{"formula": "reaction Al(acac)(CH3)* → Al(acac)* + CH3* on Al-terminated θ-CuAl2(001) precovered with 10.9 O per nm²", "case": "1.46 nm² cell, acac: acetylacetonate", "xc": "RPBE//rev-vdW-DF2", "remark": "the surface itself rearranges; the layer rearranges into a lower form than its reference; an adsorbed state may be short-lived; the layer has a lower arrangement that the search missed; the barrier may be too high, as the path starts above the reactants' lowest state; counts from the reactant's rearranged layer; the top may be too high, as its layer is in a higher form than the reactant's; may include a further rebuilding of the surface; the path may rise further; only an estimate, as no saddle converged", "reverse activation barrier from the separately adsorbed products [eV]": 3.52}
{"formula": "reaction HBr* → Br* + H* on Si-terminated C54-TiSi2(111) precovered with 8.8 Br per nm²", "case": "slab cell with a surface area of 1.36 nm²", "xc": "RPBE//rev-vdW-DF2", "remark": "the surface itself rearranges; the layer has a lower arrangement that the search missed; the layer rearranges into a higher form than its reference, and a lower one may exist; the search may have missed a lower arrangement of the layer; may include a further rebuilding of the surface; the layer is metastable", "reverse activation barrier from the separately adsorbed products [eV]": 1.50}